Computed values

| Crystal | Symmetry | System | Method | Remark | Result |
|---|---|---|---|---|---|
| monoclinic HfO2 | P21/c | F on O's site next to Si on Hf's site, charge -1, on the O site with 4 Hf at 2.14 to 2.25 Å | r2SCAN | - | Hf Bader charge (mean of 2 atoms, 3.9 Å from defect centre) 2.65 e; QTAIM charge of a single Hf atom 4.1 Å away from the defect centre 2.63 e; QTAIM charge of a single O atom 5.2 Å away from the defect centre -1.29 e; QTAIM charge of a single O atom 5.4 Å away from the defect centre -1.30 e |
| amorphous In-Ga-Zn oxide (In:Ga:Zn = 1:1:2) | - | In atom (neighbours O at 2.06, 2.10, 2.28 and 2.33 Å; H at 1.72 Å; nearest metal Zn at 3.06 Å; 1.72 Å from the defect) at an O vacancy holding two H (charge +2; as one H on metal and a hydroxyl; the missing O was bonded to 2 In and 2 Zn; nearest metals In at 2.0 Å, Zn at 2.5 Å, In at 2.8 Å, Zn at 3.1 Å and Zn at 3.5 Å) | LAK ΔSCF on r²SCAN geometries | not checked against measurements; a learned potential made the glass; without the cell's charged background, about 0.2 eV higher per unit of positive charge | In 3d core-level binding energy shift relative to the In average in the defect-free film 0.24 eV |
| Cu_6 cluster on Mo(110) with a 1/2 ML (2×1) O overlayer in threefold hollows | - | lowest-energy geometry found, no chemical reaction with the support | PBEsol | the same calculation in r2SCAN+rVV10 missed its lab check; a larger cell may hold a lower, longer shape | binding energy per atom relative to isolated adatoms (positive = bound) 0.26 eV; reaction energy for cluster(N) → cluster(N−1) + isolated adatom, all adsorbed 0.31 eV; E_f/atom, referenced to the bulk metal 0.80 eV; cluster binding energy per atom with respect to atoms in vacuum (> 0 if bound) 3.27 eV; energy to split into supported clusters of 3 and 3 atoms -0.08 eV |
| anatase TiO2 | - | (001) film clamped to the lattice of SrRuO3, space group P41212, the ideal anatase cell's axes a ≤ b | PBEsol on r²SCAN+rVV10 geometries | this method missed its lab check | ε∞ along a 6.53; electronic dielectric constant ε∞ along b 6.53; ε∞ along c 6.39 |
| an isolated pair of neutral Ru atoms | - | lowest electronic state found, head-on collision, by centre-of-mass energy | scalar-relativistic CCSD(T) | not checked against measurements; less sure, as one determinant describes the pair poorly | closest-approach distance at 10 eV 1.484 Å; closest-approach distance at 30 eV 1.330 Å; closest-approach distance at 3000 eV 0.4877 Å |
| the gas-phase ion-pair formation e⁻ + CFBrI → CFI⁺ + Br⁻ + e⁻ | - | - | r²SCAN-D4//ωB97X-D3(BJ) | not checked against measurements | minimum energy thermochemically required for the reaction at 0 K 8.07 eV |
| Gd/F co-substituted tetragonal Hf0.5Zr0.5O2 of space group P42/nmc, with Gd on 3.12% of cation sites and F on 1.56% of anion sites | - | stress-free, Zr16Hf15GdO63F SQS supercell, one configuration | r²SCAN+rVV10 | - | cell volume normalized per cation site 33.53 Å3 |
| gas-phase reaction SiCl3I → SiCl3 + I | - | - | r²SCAN+rVV10//PBE0-D3(BJ) | - | molar reaction enthalpy at 298 K 285.8 kJ/mol |